tetragonal Al2GaN4Sc in No. 111, +3.6% (001) biaxial strain, out-of-plane dimension fixed | MACE-MPA-0 (machine-learned potential) | lowest zone-center optical phonon frequency (negative if imaginary): 183.9 cm^-1